Computed values

## tetragonal dichromium boride, neutral B vacancy defect (Vac_B), boron-rich environment
r2SCAN meta-GGA results
formation enthalpy: 2.67 eV

## gallium arsenide (GaAs), O replacing As neighboring O replacing As (O_As–O_As)
HSE06 hybrid DFT results
remark: the host may rearrange around O_As–O_As(0)
net spin moment at charge 0: 0 Bohr magnetons